| Formula | Symmetry | Case | Method | Remark | Result |
|---|---|---|---|---|---|
| polar o-phase (Pca21) ZrO₂ (011) film with 8 layers of metal ions and vacuum on both sides | - | polarized along c, with OH⁻ and H⁺ bound to the positive and negative surfaces respectively, each at a coverage of 1 per 38 Å² | PBEsol on r²SCAN+rVV10 geometries | not checked against measurements; sensitive to the arrangement of H | E_vac(P+ face) − E_vac(P− face) 0.99 eV |
| silicon | - | B interstitial (Bᵢ), M_tot = 0 μ_B at q = +1, M_tot = 1 μ_B at q = 0 | DD-r²SCAN + one-dimensional multiphonon theory with HSE06 coupling | one charge is never the lowest (negative U); the carrier changes its orbital on the way; from an extrapolated curve; other routes probably dominate; such values missed their lab check badly, and real capture can be far faster | σn (direct multiphonon, 300 K, q = +1) 4e-15 cm² |
| O₂ on NH₂/OH/NH-terminated amorphous Si₂N₂O (1.7/3.4/3.4 groups per nm²) | - | associative (non-dissociative) adsorption at 0.85 nm⁻² | r²SCAN+rVV10 | one small patch, and a learned potential made the glass; the surface is metastable, as it has a lower form; at best metastable, as a reacted form is lower in r2SCAN+rVV10 | energy cost of deforming the surface to its adsorbed geometry 0.00 eV; deformation energy of the adsorbate 0.00 eV; interaction energy between the deformed adsorbate and the deformed surface -0.18 eV; adsorption energy contribution from nonlocal vdW correlation -0.11 eV; ΔZPVE upon adsorption 0.02 eV; ω_max of the adsorbate (harmonic) 1621 cm⁻¹ |
| clean GaSb(110) | - | reaction In (adatom) + Ga (top layer) → In (top layer) + Ga (adatom) (an adatom's exchange into the top layer), 1.58 nm² cell | transition-state theory on RPBE//r²SCAN+rVV10 | not checked against measurements | log₁₀ of the first-order rate constant for barrier crossing at 400 °C, in s⁻¹ 5.8; log₁₀ of the first-order rate constant for barrier crossing at 550 °C, in s⁻¹ 7.1; log₁₀ of the first-order rate constant for barrier crossing at 700 °C, in s⁻¹ 8.0 |
| gaseous Ir(Me-amd)(CO)⁺ | - | doublet, cation of: carbonyl(N,N'-dimethylacetamidinato)iridium | ωB97X-D3(BJ) | - | shortest center-to-ligand Ir-N distance 1.870 Å; largest Ir–N separation between centre and ligand 2.083 Å; Ir(center)–C(ligand) distance 1.897 Å; min ∠C-Ir-N 102 deg; largest angle subtended at Ir by C and N 167 deg; angle subtended at Ir by two N atoms 65 deg |
| 3C-silicon carbide | F-43m | substitutional O impurity at the C site (O_C), defect charge +1, spin moment 1 μB, phonon-electron scattering not included | PBEsol (partly with r²SCAN force constants) + T-matrix and Boltzmann transport | the same calculation in r2SCAN missed its lab check on dopants that give free carriers; the defect's scattering is probably a little low; leaves out scattering by the defect's spin or reorientation | critical defect concentration for a 10% drop in κL at 300 K 5.3e+18 cm⁻³; critical defect concentration for a 50% drop in κL at 300 K 1.3e+20 cm⁻³ |
| missing O atom near the interface of amorphous Al₂O₃ with amorphous SiO₂ | - | 1.2 Å into the amorphous Al2O3 from interface 1, total charge +2, reaction: H in the O vacancy + H on a nearby anion → the vacancy + H2 | r²SCAN + harmonic transition-state theory | one path at one site in one model; an end point may not be fully relaxed; more than one step, with one saddle converged; only H's modes are counted, with one too many at the saddle; no tunnelling; not checked against measurements | KIE (kH/kD) of the reverse reaction at 125 °C 1.1; KIE (kH/kD) of the reverse reaction at 400 °C 1.1 |
| (-111) facet of monoclinic HfO₂ hydroxylated to 2.3 terminal and 2.3 bridging OH sites per nm² | - | gain peak (mostly the bend of NH bonded to C and Hf) in the infrared difference spectrum (after less before, reacting groups only, field normal to the surface, 20 cm-1 line width) of the step OH* + aniline → NHPh* + H2O, simulation cell of 1.3 nm² | r²SCAN+rVV10 | such values missed their lab check in r2SCAN+rVV10; the product may have lower forms | harmonic vibrational wavenumber ν̃ 1210 cm⁻¹ |
| Cl-covered Ge(111) | - | reaction GeH4(g) + Cl* → H* + GeH3Cl(g) (exchange with a surface group; the two bonds swap partners) at a surface Ge atom, 1.25 nm² cell | HSE06-D3(BJ)//r²SCAN+rVV10 with a CCSD(T) cluster correction | not checked against measurements | energy of adsorption before reaction, with negative values for bound states -0.18 eV; energy change on going from the separated reactants to the separated products 0.01 eV; ΔE_rxn from the separated reactants to the adsorbed products, prior to desorption -0.31 eV; E_des (product) 0.32 eV |
| In-Ga-Zn oxide (amorphous, 3:1:2 metal atomic ratio) | - | O atom (neighbours Zn at 1.95 Å (which has 3 O), In at 2.17 Å (6 O), In at 2.20 Å (6 O), In at 2.23 Å (6 O); 2.58 Å from the defect) at interstitial H (charge 0; as H on metal; nearest metals Zn at 1.7 Å, Zn at 1.8 Å, Zn at 3.0 Å, In at 3.6 Å and In at 3.7 Å) | r²SCAN | a learned potential made the glass; the structure isn't a minimum in HSE06; this form is never the stable one in HSE06 | contact hyperfine parameter for O-17 -18.7 MHz; principal ¹⁷O hyperfine coupling constant of smallest magnitude 0.1 MHz; intermediate-magnitude ¹⁷O A-tensor principal component 0.2 MHz; principal ¹⁷O HFCC (largest in magnitude) -56.4 MHz |
| CHF₃ adsorbed on the amorphous Al₂O₃ surface carrying 7.2 OH per square nanometre | - | associative (non-dissociative) adsorption at 0.90 nm⁻² | RPBE-D3//r²SCAN+rVV10 | not checked against measurements; one small patch, and a learned potential made the glass; the surface is metastable, as it has a lower form | adsorbate binding energy Eb (more negative = stronger binding) -0.33 eV |
| single gas-phase pair of neutral Al and Xe atoms | - | lowest unrestricted SCF solution located | scalar-relativistic r²SCAN | - | total spin squared ⟨S²⟩ at an interatomic distance of 0.25 Å 0.75; total spin squared ⟨S²⟩ at an interatomic distance of 0.3 Å 0.75; total spin squared ⟨S²⟩ at an interatomic distance of 0.35 Å 0.75; total spin squared ⟨S²⟩ at an interatomic distance of 0.4 Å 0.76; total spin squared ⟨S²⟩ at an interatomic distance of 0.45 Å 8.76; total spin squared ⟨S²⟩ at an interatomic distance of 0.5 Å 3.78 |